[rev-vdW-DF2//r2SCAN+rVV10] amorphous SiO₂ with a surface Si-CH₃ density of 4.1 nm⁻², etch step (*O)2Si(CH3)2 + HF(g) + H2O(g) → (*O)2SiF(CH3) + CH4(g) + H2O(g) (HF replacing CH3, with H2O as the proton's relay), cleavage of the 1.85 Å bond of the Si initially coordinated by O at 1.64 and 1.65 Å and C at 1.84 and 1.85 Å, cell area 1.45 nm² (remark: not checked against measurements; one patch of a glass that a learned potential made; one site of one small amorphous model): total adsorption energy of the two co-adsorbed reactants (negative for exothermic adsorption) = -0.95 eV, overall reaction energy at the best site identified (reactants and products both separated) = -2.22 eV
[HSE06-D3(BJ)//r2SCAN+rVV10] Si(110), with one H on each top Si atom, etch step (*Si)(*SiH)SiF2 + HF(g) + H2O(g) → (*Si)SiF3 + *SiH2 + H2O(g) (HF breaking the Si-Si chain bond, with H2O as the proton's relay; once the site has reacted with 1 HF), 1.25 nm² cell (remark: not checked against measurements): total adsorption energy of the two co-adsorbed reactants (negative for exothermic adsorption) = -0.76 eV, ΔE (separated reactants → separated products) = -0.55 eV, overall reaction energy at the best site identified (reactants and products both separated) = -0.70 eV, ΔE_rxn from isolated reactants to adsorbed products (before desorption) = -0.78 eV, desorption energy E_des of the volatile product = 0.23 eV
[rev-vdW-DF2//r2SCAN+rVV10] β-Si₃N₄(0001) with surface group densities of 6.0 nm⁻² for NH₂ and 6.0 nm⁻² for NH, etch step (*N)2(*NH)Si(SH) + HF(g) + H2O(g) → (*N)2(*NH)SiF + H2O(g) + H2S(g) (HF replacing SH, with H2O as the proton's relay), in-plane cell area of 1.50 nm² (remark: not checked against measurements; a lower adsorbed state, with the proton already passed, may exist): total adsorption energy of the two co-adsorbed reactants (negative for exothermic adsorption) = -1.08 eV